When a Ca_Al center in luzonite Ga₃AlAs₄ in P-43m (an ordered alloy) is calculated with HSE06, the distance between Ca and its nearest neighbor As in the 0 charge state is 2.75 Å, the off-centre displacement of the Ca atom at charge 0 is 0.40 Å, the distance between Ca and its nearest neighbor As in the -1 charge state is 2.72 Å and the off-centre displacement of the Ca atom at charge -1 is 0.04 Å.